DFT results

| Compound | Symmetry | Case | Method | Result |
|---|---|---|---|---|
| W2B | I4/m | - | r2SCAN meta-GGA | energy above competing phases -14 meV/atom; states at Fermi level 0.52 per eV per atom |
| CaNi2Zn3 | P6/mmm | (21-31) surface, no spin | r2SCAN meta-GGA | surface energy 1.34 J/m2 |